Calculated properties

HSE run on La8Rh5Ag (space group No. 82), Zr_La defect (next to 1 Ag and 2 Rh), 1 out of 16 finished: average DOS within approximately ±0.4 eV of the Fermi level = 0.559 states/eV per atom
r²SCAN run on Ta2W3S9Se (space group R3m), neutral W vacancy (site 2 of 3), 45-atom cell finished: average DOS within approximately ±0.4 eV of the Fermi level = 0.286 states/eV per atom